Calculated properties

Q: What does r2SCAN on r2SCAN+rVV10 geometries give for a free-standing brookite TiO₂(111) slab with 4 cation layers (H₂O adsorbed on both surfaces at 4 per 74 Å² each, indexed to lattice parameters 9.2, 5.4 and 5.1 Å) (remark: not checked against measurements; these methods wrongly put other TiO2 phases below rutile)?
A: The energy with respect to bulk rutile (P42/mnm) and gas-phase H₂O at 0 K is -36.1 meV per cation and the energy of the parent bulk crystal relative to bulk rutile (P42/mnm) is -28.7 meV per cation.